According to PBEsol, orthorhombic AlS (Pnnm, #58) has a volume per atom of 22.6 Å3/atom.

According to PET-OMat-S (machine-learned potential), hexagonal HfAgZn (P-6m2, #187) has a volume per atom of 17.8 Å3/atom.